Within TASK, O_As near the interface of Al2O3 on In0.5Ga0.5As(001) with As termination (4.4 Å into the In0.5Ga0.5As from interface 1, the upper As-terminated (001) face of In0.5Ga0.5As against Al2O3, at a site bonded to 2 Ga + 2 In) (remark: one site in one model; shallow levels aren't counted; includes a wider rearrangement of the stack) is found to have an equilibrium charge state with EF = E_VBM of In0.5Ga0.5As of 1 e and a lowest-energy charge state with the Fermi level at the In0.5Ga0.5As CBM of -1 e.